* CoS2Cl2 in C2/m, (001) face, 13.9 Å slab: LDA+U (remark: doubtful: it includes the strain energy of another functional's geometry) surface energy per unit area 0.56 J/m2
* Rb2AgBiCl6 (rubidium silver bismuth chloride) in I4/m, (100) face, 11.0 Å slab: PBEsol surface energy per unit area 0.20 J/m2
* Hf2MnB2 (hafnium manganese boride) in P4/mbm, (101) face, 5.8 Å slab: SevenNet-l3i5 (machine-learned potential) surface energy per unit area 2.89 J/m2
* Cu3Au-type CrPt3, (311) face, 5.8 Å slab: HSE06 (remark: doubtful: it includes the strain energy of another functional's geometry) surface energy per unit area 1.97 J/m2